N_S–V_S complex with the vacancy across the layer in free-standing monolayer 2H-MoS2 by r²SCAN+rVV10 (remark: not checked against measurements) => binding energy E_b (positive means attraction) for neutral defects 0.89 eV